First-principles data

SrPbZrNbO6 (space group P2/m)
functional: MACE-MPA-0 (machine-learned potential)
remark: doubtful: the cell and its end members may not have kept one structure
energy of mixing ΔE_mix (reference states: Sr2ZrNbO6 and Pb2ZrNbO6, both in space group P4/m): -3.293 meV atom⁻¹